According to r2SCAN+U, MnO(OH)₂ (manganese(IV) oxyhydroxide) (Ama2) has an E_f of -1.3 eV atom⁻¹.

At the DFT-r2SCAN level, GdPdAuIn (F-43m) shows a theoretical band gap of 0.0 eV.

According to RPBE against the same mixture, Ru₃TmB₂ (P6/mmm) (compare: mixture) has a RPBE energy relative to the mixture of competing phases of -3 meV atom⁻¹.

At the DFT-r2SCAN level, BiBaK (P4/nmm) shows an atomic volume of 52 Å^3/atom.

At the r2SCANh level, Fe₂CsTeSe₂ (Cmcm) shows an atomic volume of 31 Å^3/atom.

At the DFT-r2SCAN level, OsNaO₃ (R3̄) (without spin polarization) shows a density of 6.95 g/cc, an atomisation energy per atom of 4.89 eV atom⁻¹ and a total density of states (TDOS) at EF of 0.423 per eV per atom.

According to DFT-r2SCAN, Eu₂CaTe₃ (P6₃22) has an atomic volume of 35 Å^3/atom.

At the DFT-r2SCAN level, Zr₂ThO₆ (Pmmn) shows an atomic volume of 12 Å^3/atom.

According to r2SCAN+U, CoCsO₂ (Ima2) has a density of 5.16 g/cc.

According to r2SCAN+rVV10, AgBaO₂Cl (Fmmm) has an E_f of -1.7 eV atom⁻¹.

At the DFT-r2SCAN level, TiEuBO₅ (C2/c) shows a density of 5.72 g/cc, an energy above the convex hull of competing phases of 89 meV atom⁻¹ and an atomisation energy per atom of 6.46 eV atom⁻¹.

According to DD-r2SCANH with spin-orbit coupling, vacancy-ordered double perovskite rubidium hexabromoplatinate has a theoretical band gap of 2.9 eV.

At the r2SCAN+rVV10 level, TaRbOF₄ (C2/m) shows a density of 5.55 g/cc, an energy above the convex hull of competing phases of 36 meV atom⁻¹ and an atomisation energy per atom of 5.65 eV atom⁻¹.

According to r2SCAN+U, Cd2FeOCl5 (C2/m) has a magnetization M of 0.0 μB/atom.

At the DFT-r2SCAN level, Be₂MgS₄ (P2₁/c) shows a theoretical smallest direct band-gap energy Eg,dir of 3.24 eV.

At the DFT-PBE level, CrSeI (F4̄3m) shows an atomic volume of 28 Å^3/atom.

According to r2SCANh, Ca₂P₃Cl (C2/c) has a theoretical band gap of 1.7 eV.

At the DFT-r2SCAN level, Bi2CoTcO6 (R3) shows a maximum local magnetic moment of 2.48 μB, a Js of 0.00 T and a min(E_non-FM) − EFM of -60 meV per magnetic atom.

According to DFT-PBEsol, PtLaP (P6̄m2) has a density of 9.82 g/cc and a total density of states (TDOS) at EF of 0.44 per eV per atom.

According to DFT-r2SCAN, SrRhO3 (Pm-3m) has an E_f of -1.8 eV atom⁻¹.

At the r2SCAN+rVV10 level, KSiClO₃ (R3m) shows a magnetization M of 0.0 μB/atom.

At the PET-MAD corrected by r2SCAN level, Hg₃Mg₅ (P6₃/mcm) shows a latent heat of fusion per unit volume of the cold crystal of 0.73 kJ/cm³.

At the DFT-r2SCAN level, ZnBi₂O₆ (P4₂/mnm) shows a rigidity modulus of 60 GPa and a Young modulus of 159 GPa.

At the DFT-PBE level, Ag₃CuMg₂Gd₂ (Pn3̄m) shows a bulk modulus B of 62 GPa.

According to DFT-r2SCAN, IrMoSi (Pnma) has a maximum local magnetic moment of 0.61 μB, a Js of 0.00 T, a magnitude of the spin polarisation P at the Fermi energy of 0.0 % and a min(E_non-FM) − EFM of -10 meV per magnetic atom.

According to r2SCAN with independent particles and G0W0's gap, AlBa₂H₇ (C2/c) (gap: G0W0, wavelength: 589, thickness: 500) has a variation of the optical absorption onset with polarisation of 0.05 eV, an α at λ = 589 nm of 0.00 per μm, a photovoltaic efficiency limit for an absorber thickness of 500 nm of 0.0 %, an independent-particle electronic dielectric constant of 3.52 and a νd of 28.6.

According to DFT-PBE, AlBiSiO₅ (P1̄) has a density of 6.19 g/cc and an atomisation energy per atom of 5.61 eV atom⁻¹.

At the DFT-r2SCAN level, PbTh2O4F2 (P-3m1) shows an E_f of -3.6 eV atom⁻¹.

At the DFT-r2SCAN level, Cr₂FeLiO₈ (P4̄) shows a density of 2.05 g/cc, an energy above the convex hull of competing phases of 49 meV atom⁻¹ and an atomisation energy per atom of 4.79 eV atom⁻¹.

At the DFT-r2SCAN level, MgLi₄P₂ (Pmm2) shows an atomic volume of 15 Å^3/atom.

According to DFT-r2SCAN, Au₂BaGe₂ (P4/nmm) has a magnetization M of 0.0 μB/atom.

According to DFT-r2SCAN, LuCuZn3Te5 (P3m1) has an E_f of -0.7 eV atom⁻¹.